ωB97M-V//r²SCAN+rVV10 gives N2 adsorbed on 4H-SiC(0001), with one OH on each top Si atom (coverage 1.02 per nm², intact) (remark: not checked against measurements; an idealized termination) an Ead (negative values indicate attraction to the surface) of -0.11 eV.
r²SCAN + harmonic transition-state theory gives a Si dangling bond (backed by three Si, a centre of the Pb family) near the interface of Si(001)/Si4O5N2 system (0.9 Å into the Si from interface 1, total charge +1, reaction: Si-H → bare Si + H in a nearby bond) (remark: one path at one site in one model; the products have a lower arrangement; only H's modes are counted; no tunnelling; the same calculation in HSE06 missed its lab check) a ratio of reverse rate constants for H and D, kr(H)/kr(D), at 125 °C of 1.8 and a ratio of reverse rate constants for H and D, kr(H)/kr(D), at 400 °C of 1.6.
CCSD(T)//ωB97X-D3(BJ) predicts that the dissociative attachment process e + BCl2 → Cl + BCl⁻ in the gas phase (remark: not checked against measurements) has a thermochemical threshold Eth(0 K) of 3.42 eV.
r²SCAN + transition-state theory with r²SCAN vibrations gives the Y adatom on Al-terminated D019 Al3Y(10-11) (ideal cut, lowest-energy termination) (remark: this method missed its lab check on pure metals' adatoms; its lowest form is Y on Al's site plus Al adatom; uses lower magnetic states in which it wasn't relaxed; this ideal face wouldn't be stable in equilibrium) a lg D_defect (D in cm²/s, 300 °C, along [010]) of -8.3, a log10 of the surface mass-transport diffusivity δD (cm³/s) at 100 °C along [010], stoichiometric crystal of -38.1, a log10 of the surface mass-transport diffusivity δD (cm³/s) at 300 °C along [010], stoichiometric crystal of -27.7 and a log10 of the surface mass-transport diffusivity δD (cm³/s) at 400 °C along [010], stoichiometric crystal of -24.8.
PBEsol on HSE06 geometries gives a boron self-interstitial in cubic BN [F-43m, #216] (charge +2, spin 1/2, about C3v symmetry, nucleus: B with 4 N at 1.47 to 1.71 Å and 1 B at 1.72 Å, 1.72 Å from the atom with the most spin, mean of 3 alike) (remark: this charge is never the stable one) an a_iso(¹¹B) of -3.47 MHz, a ¹¹B anisotropic hyperfine constant b (A∥ = a + 2b) of 3.75 MHz, a ¹¹B quadrupolar coupling constant CQ of -2.45 MHz and a spin-up minus spin-down electron count in the atom's Voronoi cell of 0.024 electrons.
r²SCAN ΔSCF on r²SCAN+rVV10 geometries predicts that an Al atom (in C4H10AlO; bonded to O and C, and to 3 N of the surface) of the adsorbed product of the step N-H* + AlMe2(OiPr) → N-AlMe(OiPr)* + CH4 on β-Si3N4 (0001) facet functionalized with NH2 at 6.0/nm² and NH at 6.0/nm² (coverage 0.67 per nm²) (remark: not checked against measurements; the product may have lower forms) has an Al 2p3/2 core-level shift relative to Al bonded to O and 2 C in gas-phase AlMe2(OiPr) of -2.18 eV, an initial-state part of the Al 2p3/2 shift (relative to Al bonded to O and 2 C in gaseous AlMe2(OiPr)) of -0.76 eV and a final-state (screening) part of the Al 2p3/2 shift (relative to Al bonded to O and 2 C in gaseous AlMe2(OiPr)) of -1.42 eV.
PBE0-D3(BJ)//ωB97X-D3(BJ) gives the gas-phase dissociative ionization e⁻ + IrCp(py) → Ir(py) + Cp⁺ + 2 e⁻ (py: pyridine) (remark: not checked against measurements) a thermochemical threshold Eth(0 K) of 13.32 eV.
r²SCAN + Landauer transport gives the contact between (111)-oriented fcc Cu and (110)-oriented CsCl-type IrAl (listed from the bottom up, matched at 12:5 surface cells, strained by up to 1.7%, each crystal's close-packed rows turned from the last one's by 5°) (remark: this method missed its lab check on sharp joins of pure metals; an idealized interface) a resistance-area product of 5.20 fΩ m², a mean electron reflectance for upward incidence from the lower Cu of 87.7 %, a mean reflection probability, electrons incident from upper IrAl of 55.2 % and a specific Landauer conductance (per unit area) of 0.1375 ×10¹⁵ S/m².
LDA on rescaled PBEsol geometries predicts that the close-packed A-step edge (square microfacet) on the (111) face of CoSi2 (fluorite structure, unreconstructed, terrace ending in a whole Si-Co-Si layer, one layer high, from the vicinal (113) surface with terraces 5.4 Å wide, lowest-energy edge termination in PBEsol at midway chemical potentials, whose least coordinated atom is Si with 5 neighbours, with 1 more Si atom per period than the crystal and its terraces would have) (remark: the same calculation in r2SCAN+rVV10 missed its lab check) has a ledge energy per edge period with μ at the mean of its pure-element bounds of 930 meV, a step line energy at the midpoint of the chemical potential range bounded by the pure elements of 248.7 meV/Å, a formation energy per step period at the chemical potential of elemental cobalt of 1391 meV and a formation energy per step period at the chemical potential of elemental silicon of 468 meV.
rev-vdW-DF2 predicts that atomic hydrogen adsorbed on ruthenium (0001) with CO preadsorbed at 9.8 per nm² (1.02 nm² cell) has a q_ads (Bader) of -0.23 e, a work function change upon adsorption, ΔΦ of -0.09 eV and a highest adsorbate normal-mode frequency (harmonic approximation) of 1167 cm^-1.
DFT (r2SCAN) predicts that an O atom (bonded to 4 Zn; 2.54 Å from the defect) at interstitial H (charge -1; as H on metal; nearest metals In at 1.8 Å, Zn at 2.3 Å, In at 2.8 Å, Zn at 3.0 Å and Zn at 3.1 Å) in amorphous indium gallium zinc oxide with an atomic ratio of In:Ga:Zn = 4:2:3 (remark: such values missed their lab check; a learned potential made the glass; usually not the lowest form at this charge) has a ¹⁷O quadrupolar coupling constant C_Q of -2.74 MHz and a quadrupole asymmetry parameter η of 0.78.
CCSD(T)//ωB97X-D3(BJ) predicts that the gas-phase reaction SiCl(CH3)3 + SiH3OH → Si(CH3)3(OSiH3) + HCl (second reactant: a molecular model of a lone silanol, in its smallest model; surface modeled: silica) (remark: not checked against measurements) has an enthalpy of the singlet transition state relative to the separated reactants at 298 K of 106.8 kJ mol⁻¹.
rev-vdW-DF2 gives Ta((CH3)3CN)(N(CH3)2)3 adsorbed on Al-terminated Al3Ta(110) a shortest adsorbate-to-substrate Ta–Al bond distance of 2.88 Å, a d_min(Ta_ads-Ta_surf) of 2.96 Å, a shortest adsorbate-to-substrate N–Al bond distance of 1.97 Å, a max. C-C bond length (adsorbate) of 1.55 Å, a length of the longest Ta-N bond within the adsorbed species of 2.34 Å and a length of the longest C-N bond within the adsorbed species of 1.50 Å.
ωB97M-V//r²SCAN+rVV10 gives a full inhibitor layer of HCOOH (bound by HCOOH + OH* → CHO2* + H2O) on non-crystalline SiO2 with 4.1 surface OH groups per square nanometer (1.45 nm² cell, 4.1 molecules per nm²) (remark: r2SCAN+rVV10 missed its lab check on layers' densities and losses; one patch of a glass that a learned potential made; the full layer is unfavourable at 200 °C and 100 Pa; the slab has a lower form) a mean energy of reaction per molecule of 0.22 eV and a reaction energy for refilling the vacancy left by the most weakly bound molecule of 0.31 eV.
HSE06 on r²SCAN geometries predicts that an In atom (neighbours O at 2.11, 2.11, 2.18, 2.21 and 2.31 Å; nearest metal Zn at 3.07 Å; 1.97 Å from the defect) with the most spin in its sphere at an O vacancy (charge +1; the missing O was bonded to 3 In; nearest metals In at 2.0 Å, In at 2.1 Å, In at 2.3 Å, In at 3.3 Å and Ga at 3.6 Å) in amorphous indium gallium zinc oxide with an atomic ratio of In:Ga:Zn = 3:1:1 (remark: not checked against measurements; a learned potential made the glass; it may ionize in a larger cell; this method's Ga and In couplings were 30 to 70% too small in two measured radicals; the isotropic part lacks core polarization; this form is never the stable one in HSE06) has a ¹¹⁵In hyperfine tensor average (Axx + Ayy + Azz)/3 of 1376 MHz, a principal value of A(¹¹⁵In) with the smallest magnitude of 1333 MHz, a second-strongest principal hyperfine coupling to the indium-115 nucleus of 1339 MHz and an A_max(¹¹⁵In) (hyperfine principal value of largest magnitude) of 1456 MHz.
PBEsol (partly with r²SCAN force constants) + T-matrix and Boltzmann transport predicts that cadmium on the indium site in zinc blende InP [F-43m, #216] (charge -1, no free-carrier scattering, 1e20 defects/cm³) (remark: the same calculation in r2SCAN missed its lab check on dopants that give free carriers; the defect's scattering is probably a little low) has a lattice thermal conductivity κL at 200 K of 59.6 W/m·K, a lattice thermal conductivity κL at 400 K of 27.3 W/m·K and a lattice thermal conductivity κL at 600 K of 16.2 W/m·K.
DFT (r2SCAN) gives an O atom (bonded to 1 In, 1 Ga and 1 Zn; 2.72 Å from the defect) at interstitial H (charge -1; as a hydroxyl; nearest metals Ga at 2.4 Å, Zn at 2.6 Å, In at 2.8 Å, Zn at 3.3 Å and Zn at 3.4 Å) in low-density amorphous InGaZnO4 (4.75 g/cm³) (remark: such values missed their lab check; a learned potential made the glass; metals trap two of the electrons, and in HSE06 such forms are almost never as stable as charge +1; includes a lasting rearrangement of the glass) a ¹⁷O quadrupolar coupling constant C_Q of 5.30 MHz and a quadrupole asymmetry parameter η of 0.63.
r²SCAN ΔSCF on r²SCAN+rVV10 geometries gives a surface Al atom (bonded to 6 Ru and 2 Al, and to O of the adsorbate; 0.1 Å above the adsorbate-free surface's top heavy atom) beside intact adsorbed hexafluoroacetylacetone (enol) on bare RuAl(110) (coverage 1.00 per nm²) (remark: its lab check passed, but had no case like this) an Al 2p3/2 CLS relative to the substrate component of 0.74 eV, an initial-state part of BE(Al 2p3/2) − BE(substrate Al 2p3/2) of 0.82 eV and an Al 2p3/2 final-state shift vs. the substrate line of -0.08 eV.
r²SCAN+rVV10//rev-vdW-DF2 gives the reaction SiF2I2* → SiF2I* + I* on Si-terminated NbSi2(10-12) (remark: the same calculation in rev-vdW-DF2 missed its lab check; the saddle is mainly another motion than the bond's breaking) an activation energy from the adsorbed reactant of 0.18 eV and an Ea,app (from the gas-phase reactant) of -0.35 eV.
HISS gives the H interstitial at the SiO2/Si0.5Ge0.5(001) interface (Si0.5Ge0.5 strained to Si) (8.4 Å into the Si0.5Ge0.5 from interface 1, bonded to 1 Ge + 1 Si at charge +1, bonded to 1 Si at charge -1) (remark: one site in one model; the same calculation in HSE06 missed its lab check) a thermodynamic charge-state transition energy (+1/-1) from the valence band top of Si0.5Ge0.5 of 0.47 eV.
TASK predicts that an O vacancy near the interface of monoclinic HfO2(001) on amorphous SiO2 (1.7 Å into the monoclinic HfO2 from interface 2, at a site bonded to 3 Hf) (remark: one site in one model; a metastable level in HSE06; the same calculation in HSE06 missed its lab check) has a thermodynamic transition level ε(0/-1) referenced to the valence band maximum of monoclinic HfO2 of 5.19 eV and a thermodynamic transition level ε(-1/-2) referenced to the valence band maximum of monoclinic HfO2 of 5.24 eV.
r²SCAN on r²SCAN+rVV10 geometries predicts that niobium-doped 2H-MoSe2 (P63/mmc) at a doping level of 3.2×10²⁰ atoms/cm³ (2% Mo-site substitution) (bulk layered crystal, periodic array of neutral dopants, at the undoped r2SCAN+rVV10 lattice, no spin-orbit coupling) (remark: not checked against measurements) has an EV − EF (undoped host with the same number of holes in jellium) of 0.179 eV.
hybrid DFT (HSE06) gives an O vacancy with added Cl near the interface of orthorhombic Hf0.5Zr0.5O2(100) on amorphous SiO2 (0.7 Å into the orthorhombic Hf0.5Zr0.5O2 from interface 1) (remark: one site in one model) a total spin moment in charge state 0 of 1 μ_B, a shortest bond length of the Cl atom, to Zr, charge state 0 of 2.417 Å, a q_IAO(Cl), charge state 0 of -0.16 e and a largest atomic Hirshfeld spin population, on Zr, charge state 0 of 0.47 μ_B.
r²SCAN+rVV10 on r²SCAN geometries predicts that decohesion between adjacent (100) planes in cubic NiAl [Pm-3m, #221] (cut between atomic planes 1.43 Å apart, with Ni outermost on one side and Al on the other) (remark: not checked against measurements; r2SCAN probably overstates the clean faces' magnetism) has a relaxed cleavage energy (sum over both faces, 1×1 cell) of 5.71 J/m2, an unrelaxed cleavage energy (total for both faces) of 5.85 J/m2 and a maximum traction under rigid separation (estimated at the r2SCAN peak-traction opening) of 30.8 GPa.